Computed values

## GeSi3O8 [C2/m]
PBE+D3(BJ) results
calculated smallest direct gap: 4.009 eV

## barium tin hafnium oxide (BaSnHf₂O₆) [Pmm2]
r2SCAN results
mean electron mass: 0.89 m_e

## Pt₃S₃Te₂Se, ultrathin sheet
LDA results
remark: doubtful
electron affinity: 4.1 eV

## MgAl₃ intermetallic [Cmmm], under biaxial strain of +3% in the (001) plane
PBEsol results
longest distance from Mg to its first shell of neighbours: 2.995 Å
strain normal to the (001) plane: -3.448 %

## GdCuInO4 [I4mm], at 4 GPa
PBEsol results
volume: 12 Å³/atom

## tetragonal YC₂
rev-vdW-DF2 results
density of states within about 0.2 eV of the Fermi level: 0.254 states/eV per atom
mean Fermi velocity: 9.323 10⁵ m/s

## ordered Cs₀.₅K₀.₅YCdN₂ [I4̄2m], under biaxial strain of +0.8% in the (001) plane
r2SCAN+rVV10 results
calculated band gap: 0.4 eV

## trigonal Se [P3₂21]
PBEsol results
remark: doubtful: it relaxed to a cell whose proportions differ from the given one's by over 8%
elastic constant C33: 103.0 GPa
elastic constant C44: 38.06 GPa
Poisson's ratio (Hill average): 0.225
longitudinal speed of sound in a polycrystal: 3.172 km/s
transverse speed of sound in a polycrystal: 1.890 km/s
elastic Debye temperature: 215.7 K
experimental value: C33 = 74.1 GPa (hexagonal, single crystal, 300 K), C44 = 14.9 GPa (hexagonal, single crystal, 300 K), Poisson's ratio = 0.27 (from measured elastic constants, ultrasonic), longitudinal speed of sound = 3350 m/s (293 K), Debye temperature = 152 K; Se (amorphous): transverse speed of sound = 0.96 km/s (290 K)